Simulation summary

At the r2SCAN level, AlIn₅P₆ (Pmm2, No. 25) shows an atomic volume of 24.8 Å^3/atom. According to PET-OMat-S (machine-learned potential), ordered W₀.₆Mo₀.₄ (Fmmm, No. 69) has an atomic volume of 16.0 Å^3/atom. At the PET-OMAD-S (machine-learned potential) level, In₄CuAg (I422, No. 97) shows an atomic volume of 20.5 Å^3/atom. According to MACE-MPA-0 (machine-learned potential), Hf₂ZrSr₃O₉ (Cmmm, No. 65) has an atomic volume of 14.4 Å^3/atom.